Computed values

DFT-r2SCAN gives a (10-10)-oriented slab of Sc3RhNi2Sn3 intermetallic (around 13 Å in thickness, indices relative to the ordered structure's axes) a density of states within about 0.2 eV of the Fermi level of 0.583 states/eV per atom.

DFT-r2SCAN predicts that trigonal Ba7Sr4Ca intermetallic in P-3m1 has a volume of 59.7 Å³ per atom.

DFT-HSE06 gives substitutional F on the P site (FP) in ordered chalcopyrite SnZnP2 (on 1 of 16 sublattice sites) (remark: doubtful: it includes the strain energy of another functional's geometry) a substitution energy of -1.78 eV.

HISS predicts that the (0 1 0) face of monoclinic TmNaS2O8 in P21/m (6.9 Å thick film) has an electron affinity of 3.72 eV.